Computed values

## AlBN2 (space group Cm), -0.5% biaxial strain in the (001) plane
PBE results
lattice constant a: 11.34 Å
lattice constant b: 2.662 Å
lattice constant c: 4.906 Å
density: 3.116 g/cm³
mean distance to the nearest neighbour: 1.590 Å
shortest distance from Al to its first shell of neighbours: 1.867 Å

## ScTaO$_{4}$ (space group P-4m2)
r2SCAN results
remark: without LO-TO splitting
highest zone-center phonon: 690 cm⁻¹

## In5P3As2 (space group R3m)
r2SCAN+D4 results
electron effective mass: 0.05 electron masses

## ordered W$_{0.5}$Mo$_{0.5}$S$_{2}$, two-dimensional structure
PBEsol results
lattice constant a: 3.144 Å
lattice constant b: 5.446 Å
mean distance to the nearest neighbour: 2.393 Å
height between the outermost atoms: 3.124 Å

## FePO$_{4}$ (space group Cmcm), (001) plane strained biaxially by +1%
PBEsol results
magnetic moment: 0.80 μB per atom

## Fe$_{5}$Ni$_{3}$Pt$_{2}$ (space group R-3m)
PBE results
volume: 12.9 Å³ per atom

## ordered In$_{0.75}$Ga$_{0.25}$Te$_{0.5}$Se$_{0.5}$ (space group P3m1), (0001) plane strained biaxially by -2.4%
PBE+D3(BJ) results
lattice constant a: 4.016 Å
lattice constant c: 17.16 Å
density: 5.731 g/cm³
mean distance to the nearest neighbour: 2.677 Å
shortest distance from In to its first shell of neighbours: 2.619 Å
longest distance from In to its first shell of neighbours: 2.799 Å

## ordered In$_{0.25}$Sc$_{0.5}$Al$_{0.25}$N (space group P2/m)
PBE results
density: 5.332 g/cm³
mean distance to the nearest neighbour: 2.196 Å
lattice constant a: 5.405 Å
lattice constant b: 3.188 Å
lattice constant c: 5.519 Å
β of the conventional cell: 109.5 °